Calculated properties

Ca2NiSi3 (#69) by r2SCAN meta-GGA -> V/N 19.9 A^3/atom
Pt5Ge2 (#15) by r2SCAN meta-GGA -> V/N 15.9 A^3/atom
Sc2NiPdGa4 (#38) by r2SCAN meta-GGA -> V/N 16.1 A^3/atom
VFe4Pd (#216) by r2SCAN meta-GGA -> V/N 12.9 A^3/atom
La3Y4 (#139) by r2SCAN meta-GGA -> V/N 35.7 A^3/atom
Ti5AuSb3 (P63/mcm) by r2SCAN meta-GGA -> V/N 18.3 A^3/atom
LaMg4Cu2 (#65) by r2SCAN meta-GGA -> V/N 21.6 A^3/atom
RuAu5Zn6 (#65) by r2SCAN meta-GGA -> V/N 15.2 A^3/atom
K2BaThTe4 (#10) by r²SCAN+rVV10 -> V/N 40.0 A^3/atom
La2MgNi2 (#65) by r2SCAN meta-GGA -> V/N 23.6 A^3/atom
Ti2Rh5Ir (#55) by r2SCAN meta-GGA -> V/N 14.0 A^3/atom
CsLi2I3 (Cmcm) by r²SCAN+rVV10 -> V/N 37.6 A^3/atom
K2ZnSi (Cmcm) by r2SCAN meta-GGA -> V/N 30.5 A^3/atom
SrCu2Ga5 (#71) by r2SCAN meta-GGA -> V/N 17.8 A^3/atom
PuCu2 (#74) by r2SCAN meta-GGA -> V/N 17.8 A^3/atom
BaPd2Sn5 (#71) by r2SCAN meta-GGA -> V/N 26.0 A^3/atom
PaF5 (I4/m) by r²SCAN+rVV10 -> V/N 15.0 A^3/atom
CoRh3Ir4 (#12) by r2SCAN meta-GGA -> V/N 13.7 A^3/atom
RbAgFeCl5 (C2/c) by r²SCAN+U+rVV10 -> V/N 28.4 A^3/atom
KNiPuF6 (#149) by r²SCAN+U -> V/N 17.7 A^3/atom
Sc2Ru3Al2 (#12) by r2SCAN meta-GGA -> V/N 15.6 A^3/atom
NiPd5As (P4/mmm) by r2SCAN meta-GGA -> V/N 15.2 A^3/atom
Sc2Ni6B (#225) by r2SCAN meta-GGA -> V/N 11.8 A^3/atom
Ba2Au5Bi3 (#72) by r²SCAN+rVV10 -> V/N 27.2 A^3/atom